hydroxyl-terminated α-Al2O3(0001), 15.3 bridging OH per nm², reaction O-H* + O-SiH2I* → (O)2SiH2* + HI (later ligand exchange; following O-H* + SiH2I2 → O-SiH2I* + HI; the grafted Si is bonded to one O of the surface), surface cell area 1.37 nm² by r²SCAN+rVV10 (remark: other bonds change too) => zero-point correction to the reaction energy (to the separated products) -0.18 eV
Sn(NMe2)4 adsorbed on bare CoSi2(111), ending in a Si-Co-Si trilayer, not dissociated, surface concentration 0.91E14 cm-2 by rev-vdW-DF2 (remark: partly dissociated, with a bond stretched by over 18%; at best metastable, as a reacted form is lower in r2SCAN+rVV10) => shortest bond from adsorbate Sn to surface Co 2.62 Å
diamond cubic elemental silicon, vacancy-indium pair (V(Si)–In(Si)), Q = -1, S = 1, symmetry ≈ D3d by HSE06 (remark: such values missed their lab check; not corrected for spin contamination) => zero-field splitting D (spin-spin part only) 273 MHz, size of the zero-field splitting E (spin-spin part only) 0.00 MHz
H at the Σ = 9 (114)[1-10] symmetric tilt grain boundary in bcc Mo, interstitial segregant, 4.75 atoms/nm² of boundary by r²SCAN + Landauer transport (remark: this method missed its lab check on pure metals' clean boundaries) => specific resistance added to the clean boundary's -0.105 fΩ m², specific resistance 0.786 fΩ m², mean electron reflection probability 49.1 %, Landauer conductance per area 0.6250 ×10¹⁵ S/m²
4H-SiC in P63mc, Au on Si's site, 4H polytype, hexagonal (h) Si site, neutral, 3 unpaired electrons, 1e20 defects/cm³ by HSE06 (partly with r²SCAN force constants) + T-matrix and Boltzmann transport (remark: the same calculation in r2SCAN missed its lab check; leaves out scattering by the defect's spin or reorientation; from a small supercell, whose images affect the defect strongly) => mean phonon-defect scattering rate from the force-constant change alone (2 THz) 0.12 ns⁻¹, mean phonon-defect scattering rate from the force-constant change alone (3 THz) 0.71 ns⁻¹, mean phonon-defect scattering rate from the force-constant change alone (4 THz) 2.8 ns⁻¹, mean phonon-defect scattering rate from the force-constant change alone (6 THz) 42 ns⁻¹, mean phonon-defect scattering rate from the force-constant change alone (8 THz) 140 ns⁻¹, mean phonon-defect scattering rate from the force-constant change alone (12 THz) 85 ns⁻¹
gaseous Mo(C2Me2)(CO)4, name: (2-butyne)tetracarbonylmolybdenum by ωB97X-D3(BJ) => Hirshfeld charge on the Mo atom 0.28 e, Hirshfeld charge on the 2-butyne ligand -0.06 e, least positive Hirshfeld charge on one carbonyl ligand -0.09 e, most positive Hirshfeld charge on one carbonyl ligand -0.02 e
gas-phase dissociative electron attachment e⁻ + PMe2(OtBu) → PMe(OtBu) + CH3⁻ by ωB97M-V//ωB97X-D3(BJ) (remark: not checked against measurements) => thermochemical threshold energy at 0 K 3.02 eV
gaseous RhCl2Br⁺, quartet, cation of: bromodichlororhodium by ωB97X-D3(BJ) (remark: a ground state's spin is unsure) => zero-point energy 0.097 eV
SiH2(NEt2)2 adsorbed on TiN(111), with a full layer of O in the places of the next N, coverage 0.68 per nm², reacted: its Si on 1 O, rearranged, and in the adsorbate 1 Si-H bond opened and 1 N-H bond formed by rev-vdW-DF2 (remark: not checked against measurements; an idealized termination; other products may be lower) => reactive adsorption energy from the gas (negative if exothermic) -2.42 eV
low-density amorphous structure of InGaZnO4 at 4.75 grams per cubic centimetre, In atom (bonded to 5 O; 3.22 Å from the defect) at interstitial H (charge +1; as a hydroxyl; nearest metals In at 2.7 Å, In at 2.8 Å, Zn at 2.9 Å, In at 3.2 Å and In at 3.6 Å) by HSE06 on r²SCAN geometries (remark: such values missed their lab check, which had only other elements; a learned potential made the glass; includes a lasting rearrangement of the glass) => quadrupole coupling C_Q of ¹¹⁵In 359 MHz
single Co adatom on Cu(100) with 0.25 ML Sn substituted into the top layer by transition-state theory on r²SCAN+rVV10 (remark: not checked against measurements; the adatom is metastable, as it's lower once it enters or rearranges the surface; the added element's arrangement is assumed; the prefactor is assumed, and may be tenfold off) => rate per path of exchange with a surface atom (25 °C) 290000 s⁻¹, rate per path of exchange with a surface atom (100 °C) 8.1e+06 s⁻¹, rate per path of exchange with a surface atom (250 °C) 3.6e+08 s⁻¹, rate per path of exchange with a surface atom (400 °C) 3e+09 s⁻¹
H in-diffusion saddle point at the (100)-oriented Ir surface, hydrogen coverage 1.7 nm⁻², connecting the most favorable sites at most 2.15 Å and 2.15–4.3 Å beneath the surface by rev-vdW-DF2 (remark: the real surface reconstructs, unlike this one) => vibrational frequency of H in the fixed host (lower of two modes across the path) 1592 cm⁻¹, vibrational frequency of H in the fixed host (higher of two modes across the path) 1700 cm⁻¹
gaseous B(CF3), name: (trifluoromethyl)boron by B2GP-PLYP-D3(BJ)//ωB97X-D3(BJ) (remark: not checked against measurements) => vertical electron affinity 0.82 eV, adiabatic electron affinity 1.04 eV, anion vertical detachment energy 1.23 eV
clean Si(001)-(2×1) surface with a nearby Sn atom in the nearest equivalent top site without a bond to the reaction site, reaction AsH3(g) → AsH2* + H* (dissociative adsorption) at the two atoms of one dimer (bare Si and bare Si), surface cell area 2.36 nm² by transition-state theory on rev-vdW-DF2//r²SCAN+rVV10 (remark: r2SCAN+rVV10 missed its lab check on barriers; the adsorbed state is at another site) => log10 of the rate constant of crossing the barrier in s⁻¹ (from the adsorbed state, 400 °C) 8.6, log10 of the rate constant of crossing the barrier in s⁻¹ (from the adsorbed state, 600 °C) 9.5, log10 of the rate constant of crossing the barrier in s⁻¹ (from the adsorbed state, 800 °C) 10.1, log10 of the rate constant of crossing the barrier in s⁻¹ (from the adsorbed state, 1000 °C) 10.5
amorphous gallium-zinc oxide (1:5 Ga:Zn), Zn atom (bonded to 4 O; 4.00 Å from the defect) (the lower in coupling of 2 such) at an O vacancy holding one H (charge -1; as H on metal; the missing O was bonded to 1 Ga and 3 Zn; nearest metals Zn at 1.4 Å, Zn at 1.9 Å, Zn at 2.0 Å, Ga at 2.3 Å and Zn at 3.3 Å) by HSE06 on r²SCAN geometries (remark: such values missed their lab check; a learned potential made the glass; it may ionize in a larger cell; metals trap two of the electrons, and in HSE06 such forms are almost never as stable as charge +1) => quadrupole coupling C_Q of ⁶⁷Zn -25.7 MHz
Zr4Al3 in P6/mmm by r²SCAN+rVV10//rev-vdW-DF2 => harmonic enthalpy of formation at 298 K -0.525 eV/atom
Si(110) with H termination away from the reaction site, reaction PH3(g) → PH2* + H* (dissociative adsorption) at two bonded surface atoms (bare Ge and bare Ge), surface cell area 1.25 nm² by HSE06-D3(BJ)//r²SCAN+rVV10 (remark: r2SCAN+rVV10 missed its lab check on barriers) => activation barrier (from the adsorbed state) 0.87 eV, transition-state energy (relative to the separated reactants) -0.15 eV, reverse barrier 1.67 eV
the gas-phase ion-pair formation e⁻ + ZrCpMe → ZrMe⁺ + Cp⁻ + e⁻ by B2GP-PLYP-D3(BJ)//ωB97X-D3(BJ) (remark: not checked against measurements) => thermochemical threshold energy at 0 K 9.00 eV
breakup of the free negative ion IrHCl3⁻ into IrCl3 and H⁻ fragments by ωB97M-V//ωB97X-D3(BJ) (remark: not checked against measurements) => dissociation energy at 0 K 5.43 eV
alpha-quartz silicon(IV) oxide in #154, fluorine-sulfur pair (F(i)–S(O)), charge state -1 by r2SCAN (remark: such values missed their lab check; the frozen core may make Si's shifts 10 to 20% too large) => initial-state Si 2p binding-energy shift from the perfect crystal (one atom 0.3 Å from the defect's centre) -1.04 eV, initial-state Si 2p binding-energy shift from the perfect crystal (one atom 3.0 Å from the defect's centre) -1.02 eV, initial-state Si 2p binding-energy shift from the perfect crystal (one atom 3.1 Å from the defect's centre) -0.96 eV, initial-state Si 2p binding-energy shift from the perfect crystal (one atom 3.2 Å from the defect's centre) -1.01 eV, initial-state Si 2p binding-energy shift from the perfect crystal (one atom 3.5 Å from the defect's centre) -1.23 eV, initial-state Si 2p binding-energy shift from the perfect crystal (one atom 4.2 Å from the defect's centre) -0.71 eV
elemental ruthenium (Ru) in #194, Al_Ru-H_i pair, cell with 96 lattice sites, defect–defect distance 3.54 Å, 2 bridging host atoms, H 6-fold coordinated to Ru by RPBE on rescaled r²SCAN geometries (remark: not checked against measurements) => binding energy (positive if they attract) 0.017 eV
wurtzite gallium mononitride in #186, native nitrogen interstitial, charge +1, spin 1, about Cs symmetry, nucleus: N with 4 Ga at 1.90 to 1.96 Å, 2.85 Å from the atom with the most spin, mean of 2 alike by DD-PBE0 on HSE06 geometries => isotropic ¹⁴N hyperfine coupling a 3.37 MHz, axial ¹⁴N hyperfine coupling b (A∥ = a + 2b) 0.87 MHz, net spin on the atom (in its Voronoi cell) 0.030 electrons
amorphous In-Ga-Zn oxide (In:Ga:Zn = 5:1:6), O atom (bonded to 3 In and 1 Zn; 3.18 Å from the defect) at interstitial H (charge -1; as a hydroxyl; nearest metals Zn at 2.3 Å, Zn at 2.4 Å, Zn at 2.8 Å, Zn at 2.8 Å and In at 2.8 Å) by LAK on r²SCAN geometries (remark: such values missed their lab check; a learned potential made the glass; it may ionize in a larger cell; metals trap two of the electrons, and in HSE06 such forms are almost never as stable as charge +1; includes a lasting rearrangement of the glass) => quadrupole coupling C_Q of ¹⁷O -1.53 MHz
oxygen interstitial defect in a-In-Zn-O, In/Zn = 1/1, at a site where it rests at charge 0 as a peroxide ion, with O bonded to Zn at 2.08 Å, In at 2.18 Å, and O bonded to Zn at 1.96 Å, In at 2.19 Å, Zn at 2.36 Å by HISS (remark: a learned potential made the glass; not checked against measurements, and a related check on crystals missed; a single hole may be bound too weakly; one site in one model) => transition level below conduction band (0/-1) 0.30 eV, transition level below conduction band (-1/-2) 1.70 eV, transition level above valence band (0/-1) 2.67 eV, transition level above valence band (-1/-2) 1.27 eV
aqueous reaction H2O2 + H8OSi4 (SMILES O[SiH]1[SiH2][SiH2][SiH2]1) → H2O + H8O2Si4 (SMILES O[SiH]1O[SiH2][SiH2][SiH2]1), 1 mol dm⁻³ in pure water, undissociated forms, no explicit solvent by PBE0-D3(BJ)/SMD//B3LYP-D4 (remark: checked against only a few measurements) => Gibbs energy of reaction at 25 °C -523.1 kJ/mol
HF2⁻-induced Si–C bond scission in Si(OH)3–CH3 (low-k OSG cluster model) in aqueous solution, 3 added explicit waters, c(etchant) = 1 mol/L, along the associative path by DLPNO-CCSD(T)/CBS//B3LYP-D4 plus ωB97M-V/SMD solvation (remark: this method missed its lab check) => Gibbs energy of the reactant complex relative to the separated reactants (25 °C) 12.8 kJ/mol, Gibbs energy of the first transition state relative to the separated reactants (Si-F forms, 25 °C) 72.5 kJ/mol, Gibbs energy of the intermediate relative to the separated reactants (adduct, 25 °C) 43.1 kJ/mol, Gibbs energy of the second transition state relative to the separated reactants (Si-C breaks and H transfer, 25 °C) 155.6 kJ/mol, Gibbs energy of the product complex relative to the separated reactants (25 °C) -96.8 kJ/mol
BBB* → B2* + B* on Co/Si-terminated CoSi(100) by optB88-vdW//rev-vdW-DF2 (remark: not checked against measurements; the surface itself rearranges; an adsorbed atom has sunk below the surface) => reaction energy (each species adsorbed separately) 0.24 eV
amorphous indium-gallium oxide (1:1 In:Ga), In atom (neighbours O at 2.15, 2.16, 2.19, 2.22 and 2.25 Å; nearest metal Ga at 3.20 Å; 4.97 Å from the defect) at an O vacancy (charge +1; the missing O was bonded to 2 In and 1 Ga; nearest metals In at 1.9 Å, In at 2.0 Å, Ga at 2.3 Å, Ga at 3.6 Å and Ga at 3.6 Å) by HSE06 on r²SCAN geometries (remark: a learned potential made the glass; this form is never the stable one in HSE06) => net s spin on the atom (in its PAW sphere) 0.003 electrons, net p spin on the atom (in its PAW sphere) 0.001 electrons, net d spin on the atom (in its PAW sphere) 0.000 electrons
gas-phase negative-ion formation process SH + e⁻ → H⁻ + S by CCSD(T)//ωB97X-D3(BJ) (remark: not checked against measurements) => thermochemical threshold energy at 0 K 2.87 eV
amorphous HfO2 with 6.7 OH per nm², reaction O-H* + HfCp(NMe2)3 → O-Hf(C5H5)(NMe2)2* + HNMe2 (HfCp(NMe2)3 = (cyclopentadienyl)tris(dimethylamido)hafnium) at a full inhibitor layer of butylamine (bound by BuNH2 + OH* → C4H10N* + H2O; 4.2 per nm²), less one molecule per cell,, 1.19 nm² cell, gas at 10 Pa by transition-state theory on r²SCAN+rVV10 (remark: not checked against measurements; a surface atom is drawn up, over an unknown barrier; from a constrained structure, not a true saddle; one patch of a glass that a learned potential made; the separated products may be too high; the top may be a constrained point on the way into the layer; with estimated vibrations) => log10 of the net rate per site in s⁻¹, ignoring competing reactions (150 °C) -15.7, log10 of the net rate per site in s⁻¹, ignoring competing reactions (250 °C) -14.1, log10 of the net rate per site in s⁻¹, ignoring competing reactions (350 °C) -13.0
diamond-cubic germanium in #227, substitutional nitrogen, at the measured lattice, charge 0, spin 1/2, about C3v symmetry, nucleus: N with 4 Ge at 2.10 to 2.13 Å, part of the defect, 2.12 Å from the atom with the most spin by HSE06 (remark: probably depends on the cell's size; sensitive to the k-mesh) => net p spin on the atom (in its PAW sphere) -0.008 electrons
the reaction AlH(N(CH3)3)* → Al(N(CH3)3)* + H* on Al/Ir-terminated IrAl(110) by harmonic transition-state theory on optB88-vdW//rev-vdW-DF2 (remark: the same calculation in rev-vdW-DF2 missed its lab check on barriers; a bond is so stretched that an adsorbate may be little more than its pieces) => log10 of the forward rate constant in s⁻¹ (200 °C) 12.5, log10 of the forward rate constant in s⁻¹ (300 °C) 12.7, log10 of the forward rate constant in s⁻¹ (400 °C) 12.8